First-principles data

At the G₀W₀@r2SCAN + r2SCAN relaxation energies level, a B interstitial defect (Bᵢ) in monoclinic ordered In₀.₁₂₅Al₀.₈₇₅N [No. 8] (atomically ordered alloy) (remark: a lower state may be missing; an unsure finite-size correction; the host's gap may be too narrow; not converged with the cell's size; not checked against measurements) shows a transition level above valence band (+3/+2) of 2.61 eV.
At the DFT-HSE06 level, Bi substitutional at the Se site of freestanding single-layer 2H-WSe₂ (remark: such values missed their lab check) shows a transition level above valence band (+1/0) of -0.09 eV, a transition level below conduction band (+1/0) of 2.16 eV, a transition level relative to the vacuum level (+1/0) of -5.56 eV, a transition level above valence band (0/-1) of 0.79 eV, a transition level below conduction band (0/-1) of 1.28 eV and a transition level relative to the vacuum level (0/-1) of -4.68 eV.
At the DFT-r2SCAN level, Cu replacing Y (Cu_Y) in C-type O₃Y₂ (lowest formation energy configuration for each q) (remark: not checked against measurements) shows a transition level above valence band (-1/-2) of 2.69 eV, a pressure coefficient of the transition level's height above the valence band (-1/-2) of 49 meV/GPa and a pressure coefficient of the transition level's depth below the conduction band (-1/-2) of -22 meV/GPa.
At the DD-RSH-CAM level, Ag replacing Ge (Ag_Ge) in tetragonal ordered Ge₀.₂₅Si₀.₇₅ [No. 115] (atomically ordered alloy) (remark: less sure for a partly filled d or f shell; this method missed its lab check) shows a transition level above valence band (+1/0) of 0.30 eV, a transition level below conduction band (+1/0) of 0.60 eV, a transition level above valence band (0/-1) of 0.58 eV and a transition level below conduction band (0/-1) of 0.32 eV.
According to DD-r2SCAN, interstitial N next to interstitial O in 4H-SiC [P63mc] (in its lowest form at each charge) (remark: not checked against measurements) has a transition level above valence band (+2/+1) of 0.56 eV, a pressure coefficient of the transition level's height above the valence band (+2/+1) of 3 meV/GPa and a pressure coefficient of the transition level's depth below the conduction band (+2/+1) of 0 meV/GPa.
Experiment gives Si (Fd-3m) a defect level below the conduction band of 0.62 eV (for Nb, donor, Nb implanted, junction space-charge techniques). According to DFT-r2SCAN, substitutional Nb (Nb_Si) in Si (spin magnetic moments of 0 and 1 μB in charge states +1 and 0, respectively) (remark: this method missed its lab check) has a transition level above valence band (+1/0) of 0.21 eV and a transition level below conduction band (+1/0) of 0.57 eV.
According to r2SCAN+rVV10 with HSE06 band edges, Ge on Te's site in 2H-MoTe2 [P63/mmc] (remark: a lower state may be missing) has a transition level above valence band (0/-1) of 0.88 eV and a transition level below conduction band (0/-1) of 0.31 eV.
At the DFT-HSE06 level, Ta substituting for B in free-standing single-layer h-BN (remark: such values missed their lab check) shows a transition level above valence band (+2/+1) of -1.35 eV, a transition level relative to the vacuum level (+2/+1) of -7.92 eV, a transition level above valence band (+1/0) of 2.39 eV, a transition level relative to the vacuum level (+1/0) of -4.17 eV, a transition level above valence band (0/-1) of 5.08 eV and a transition level relative to the vacuum level (0/-1) of -1.49 eV.
At the DD-RSH-CAM level, an As interstitial defect (Asᵢ) in corundum-type Ga₂O₃ (remark: a lower state may be missing; a charge may not be stable; the host's gap may be too wide; this method missed its lab check) shows a transition level above valence band (+1/-1) of 5.84 eV and a transition level below conduction band (+1/-1) of 0.07 eV.
At the r2SCAN+rVV10 on r2SCAN geometries level, rhodium interstitial in amorphous SiO₂ (averaged over cells with only the lowest-energy site of each counted) (remark: not checked against measurements; a learned potential made the glass; inside a band) shows a transition level above valence band (+3/+2) of -1.07 eV.
At the DD-RSH-CAM level, interstitial Mg in 2H-MoSe2 [P63/mmc] (remark: a charge may not be stable; a lower state may be missing; a less sure level; may be too deep; this method missed its lab check) shows a transition level above valence band (+2/+1) of 0.93 eV, a transition level below conduction band (+2/+1) of 0.46 eV, a transition level above valence band (+1/0) of 1.14 eV and a transition level below conduction band (+1/0) of 0.24 eV.
According to r2SCAN with HSE06 band edges, a Cl interstitial defect (Clᵢ) in monoclinic B₄C [No. 8] (remark: a lower state may be missing; the host's gap may be too narrow) has a transition level above valence band (-2/-3) of 3.13 eV and a transition level below conduction band (-2/-3) of 0.67 eV.
According to DD-r2SCAN, a vacancy of N next to a vacancy of Si in β-Si3N4 [P63/m] (in its lowest form at each charge) (remark: not checked against measurements) has a transition level above valence band (-1/-3) of 2.89 eV, a pressure coefficient of the transition level's height above the valence band (-1/-3) of 20 meV/GPa and a pressure coefficient of the transition level's depth below the conduction band (-1/-3) of -6 meV/GPa.
At the DD-RSH-CAM level, a Ti interstitial defect (Tiᵢ) in corundum (Al₂O₃) (remark: a lower state may be missing; less sure for a partly filled d or f shell; the host's gap may be too wide; this method missed its lab check) shows a transition level above valence band (+2/+1) of 7.25 eV, a transition level below conduction band (+2/+1) of 2.73 eV, a transition level above valence band (+1/0) of 8.50 eV and a transition level below conduction band (+1/0) of 1.48 eV.
According to rev-vdW-DF2, isolated F adatom on an unsupported 1T-ZrS₂ monolayer (remark: a shallow level, mostly set by the cell's size; depends on the cell's size; one charge is never the lowest in HSE06 (negative U); such values missed their lab check) has a transition level above valence band (0/-1) of 0.20 eV, a transition level below conduction band (0/-1) of 0.94 eV and a transition level relative to the vacuum level (0/-1) of -6.40 eV.
According to G₀W₀@r2SCAN + r2SCAN relaxation energies, P replacing O (P_O) in rhombohedral ordered PbZr₀.₅Ti₀.₅O₃ [No. 160] (9b site bonded to 1 Zr, 1 Ti and 1 Pb, average bond length 2.19 Å) (remark: an unsure finite-size correction; the host's gap is unsure; not converged with the cell's size; not checked against measurements) has a transition level above valence band (+5/+3) of 2.28 eV.